Calculated properties

| formula | case | functional | remark | O 1s chemical shift in binding energy, referenced to the average of all O sites in the defect-free film [eV] |
|---|---|---|---|---|
| amorphous Ga2O3 | O atom (neighbours Ga at 1.84 Å (which has 4 O), Ga at 1.86 Å (4 O), Ga at 1.91 Å (5 O)), defect-free, quenched sample 1 | LAK ΔSCF on r2SCAN geometries | not checked against measurements; a learned potential made the glass | -0.12 |
| amorphous ternary oxide containing indium and gallium in a mole ratio of 3 to 1 | O atom (of a hydroxyl; neighbours Ga at 1.92 Å (which has 3 O), In at 2.32 Å (6 O), In at 2.34 Å (6 O); H at 0.970 Å; 0.97 Å from the defect) at an O vacancy holding two H (charge +2; as one H on metal and a hydroxyl; the missing O was bonded to 2 In and 2 Ga; nearest metals Ga at 2.0 Å, In at 2.2 Å, Ga at 2.2 Å, In at 2.7 Å and Ga at 3.4 Å) | HSE06 ΔSCF on r2SCAN geometries | a learned potential made the glass; without the cell's charged background, about 0.2 eV higher per unit of positive charge | 2.42 |